DFT results

According to transition-state theory on HSE06-D3(BJ)//r²SCAN+rVV10 with a ωB97M-V cluster correction, the reaction Si2Cl6(g) → Si2Cl5* + Cl* (dissociative adsorption) at the two atoms of one dimer (bare Ge and bare Ge) on otherwise hydrogen-terminated Ge(001) 2x1 surface (surface cell area 2.56 nm²) (remark: r2SCAN+rVV10 missed its lab check on barriers; a barrierless path may exist) has a common logarithm of the barrier-crossing frequency per free site, in s⁻¹, from the gas at 1 Torr and 300 °C of 1.1, a common logarithm of the barrier-crossing frequency per free site, in s⁻¹, from the gas at 1 Torr and 400 °C of 1.0, a common logarithm of the barrier-crossing frequency per free site, in s⁻¹, from the gas at 1 Torr and 500 °C of 0.9, a log10 k_ads→TS (k in s⁻¹) at 300 °C of 7.4, a log10 k_ads→TS (k in s⁻¹) at 400 °C of 8.1 and a log10 k_ads→TS (k in s⁻¹) at 500 °C of 8.6.